compound  case  method  remark  result
the gas-phase reaction Al(C2H5)2(CH3O) → Al(C2H5)(CH3O) + C2H5  -  r2SCAN-D4//PBE0-D3(BJ)  not checked against measurements  ΔrH(298 K) 287.4 kJ/mol
homogeneous gas reaction in which SiH3N(CH3)2 and SiCl4 swap ligands to yield SiH2ClN(CH3)2 and SiHCl3  -  ωB97M-V//ωB97X-D3(BJ)  not checked against measurements  ΔrH(298 K) -26.3 kJ/mol; reaction Gibbs energy ΔrG at 100 °C and 1 bar -29.3 kJ/mol; reaction Gibbs energy ΔrG at 200 °C and 1 bar -29.7 kJ/mol; reaction Gibbs energy ΔrG at 300 °C and 1 bar -30.1 kJ/mol; reaction Gibbs energy ΔrG at 400 °C and 1 bar -30.3 kJ/mol
homogeneous gas reaction in which NbCl5 and AlH(CH3)2 swap ligands to yield NbHCl4 and Al(CH3)2Cl  -  PW6B95-D3(BJ)//ωB97X-D3(BJ)  not checked against measurements  ΔrH(298 K) -67.2 kJ/mol
the gas-phase reaction MoO2(acac)2 + H2 → MoO2H(acac) + Hacac  acac: acetylacetonato  ωB97M(2)//PBE0-D3(BJ)  not checked against measurements  ΔH_rxn at 298 K 122.0 kJ/mol
gas-phase abstraction Ni(tmeda)Cl2 + CH3 → Ni(tmeda)Cl + CH3Cl  tmeda: tetramethylethylenediamine  PBE0-D3(BJ)//ωB97X-D3(BJ)  the same calculation in ωB97M-V missed its lab check on transition metals' reaction enthalpies  ΔrH(298 K) 1.9 kJ/mol
the gas-phase reaction Al(CH3CH(CH2)CH3)Cl2 → AlHCl2 + CH3C(CH2)CH3  -  RPBE//PBE0-D3(BJ)  the same calculation in ωB97M-V missed its lab check  ΔrH(298 K) 78.3 kJ/mol
homogeneous gas reaction in which SnCl2 and Si2H6 swap ligands to yield SnHCl and SiH3SiH2Cl  -  PW6B95-D3(BJ)//ωB97X-D3(BJ)  not checked against measurements  ΔrH(298 K) 67.1 kJ/mol
the gas-phase reaction CH3N(CH3)CH2CH2NCH2 → CH3N(CH2)CH3 + CH2NCH2  -  optB88-vdW//PBE0-D3(BJ)  not checked against measurements  ΔrH(298 K) 254.7 kJ/mol
homogeneous gas reaction in which MoO2Cl2 and SiH2I2 swap ligands to yield MoO2ClI and SiH2ClI  -  PW6B95-D3(BJ)//ωB97X-D3(BJ)  not checked against measurements  ΔrH(298 K) -15.0 kJ/mol
gas-phase reaction AlCl2F → AlClF + Cl  -  rev-vdW-DF2//PBE0-D3(BJ)  not checked against measurements  ΔrH(298 K) 461.4 kJ/mol
gas-phase reaction SiH2Cl2 → SiHCl + HCl  -  ωB97M-V//PBE0-D3(BJ)  -  ΔH_rxn at 298 K 273.1 kJ/mol; ΔGr at 298 K and 1 bar 228 kJ/mol; ΔGr at 500 K and 1 bar 197 kJ/mol; ΔGr at 700 K and 1 bar 167 kJ/mol
the gas-phase reaction SiH2Br2 → SiBr2 + H2  -  CCSD(T)//PBE0-D3(BJ)  -  ΔH_rxn at 298 K 143.0 kJ/mol